Computed values

Crystal, System, Method, Remark, Dissociation enthalpy at 298 K [kJ/mol]
the gas-phase reaction [Sr(Me-amd)2]2 → 2 Sr(Me-amd)2, "Me-amd: N,N'-dimethylacetamidinato", ωB97M(2)//PBE0-D3(BJ), not checked against measurements, 194.3